First-principles data

| Formula | Case | Method | Remark | Result |
|---|---|---|---|---|
| gas-phase dissociative electron attachment e⁻ + TiCpH2 → TiCpH + H⁻ | - | B2GP-PLYP-D3(BJ)//ωB97X-D3(BJ) | not checked against measurements | 0 K thermochemical threshold energy 1.87 eV |
| a-In-Zn-O (cation ratio In:Zn = 1:1) | O vacancy (charge +1) | LAK on r2SCAN geometries | not checked against measurements; a learned potential made the glass; such forms are almost never the stable ones; most sites may ionize in a larger cell; some sites aren't minima in HSE06 | total In, Ga and H hyperfine broadening of the ESR signal (1σ), average of 17 sites 245.5 mT; square root of the second central moment of the full In, Ga and H EPR hyperfine pattern, minimum over 17 sites 13.5 mT; greatest overall electron spin resonance rms line width due to In, Ga and H hyperfine structure among 17 sites 528.9 mT; 1σ spread over 17 sites in the rms width of the full EPR spectrum due to In, Ga and H hyperfine splittings 156.2 mT |
| reaction CoCp2* → Co(cyclo[CCHCHCHCH])(Cp)* + H* on Co(0001) | - | r2SCAN+rVV10//rev-vdW-DF2 | the same calculation in rev-vdW-DF2 missed its lab check; it probably has a faster way to split | activation energy (Ea) relative to the adsorbed reactant state 0.34 eV; transition-state energy relative to the gas-phase reactant -0.99 eV |
| otherwise H-covered Ge(001)-2×1 | reaction Br* + H* → HBr(g) (recombinative desorption) at the two atoms of one dimer (Ge-Br and Ge-H), 2.56 nm² cell | r2SCAN+rVV10 | - | zero-point energy correction to the reaction energy to the separated products -0.07 eV |
| gas-phase dissociative electron attachment e⁻ + TaCl4(StBu) → TaCl3(StBu) + Cl⁻ | - | PBE0-D3(BJ)//ωB97X-D3(BJ) | not checked against measurements | 0 K thermochemical threshold energy -0.05 eV |
| gaseous Mo(allyl) | name: (allyl)molybdenum | ωB97M-V//ωB97X-D3(BJ) | not checked against measurements; a ground state's spin is unsure | electron affinity E(optimized neutral) − E(optimized anion) 0.56 eV; anion vertical electron detachment energy (VEDE) 0.54 eV |
| gas-phase reaction Nb(CH3O)5 → NbO(CH3O)4 + CH3 | - | a collision-limit estimate on r2SCAN-D4//PBE0-D3(BJ) with Lindemann falloff | not checked against measurements | log10 of an upper bound on the rate constant in s⁻¹ at 300 °C, in 100 Pa of N2 -10.2 |
| elementary step *RuO(Me-amd) → *Ru(Me-amd) + *O over Ru(10-11) | Me-amd: N,N'-dimethylacetamidinate | optB88-vdW//rev-vdW-DF2 | the same calculation in rev-vdW-DF2 missed its lab check | activation energy (Ea) relative to the adsorbed reactant state 0.33 eV |